DFT results

CaInO₂Br (C2/m) by HSE06 (remark: without LO-TO splitting) -> highest phonon wavenumber at q = 0 (without LO–TO splitting) 576 cm^-1
TiNbCN (P4/mmm), on the lattice of ZrNbCN by PET-OMAD-S (machine-learned potential) (remark: without LO-TO splitting) -> highest phonon wavenumber at q = 0 (without LO–TO splitting) 510 cm^-1
La2Ag3In (Cm) by PBEsol (remark: without LO-TO splitting) -> highest phonon wavenumber at q = 0 (without LO–TO splitting) 161 cm^-1
Mg₂Zn₅S₇ (R3m) by HSE06 (remark: without LO-TO splitting) -> highest phonon wavenumber at q = 0 (without LO–TO splitting) 418 cm^-1
ZrNbN₂ (P6̄) by PET-MAD-S 1.6 (machine-learned potential) (remark: without LO-TO splitting) -> highest phonon wavenumber at q = 0 (without LO–TO splitting) 675 cm^-1
Ti₃TaSi₂ (Cmmm) by PBEsol (remark: without LO-TO splitting) -> highest phonon wavenumber at q = 0 (without LO–TO splitting) 365 cm^-1
SnSc₄S₇ (P3̄m1) by LDA (remark: without LO-TO splitting) -> highest phonon wavenumber at q = 0 (without LO–TO splitting) 371 cm^-1
Cu2CdSnSeTe3 (Cm) by MACE-MPA-0 (machine-learned potential) (remark: without LO-TO splitting) -> highest phonon wavenumber at q = 0 (without LO–TO splitting) 186 cm^-1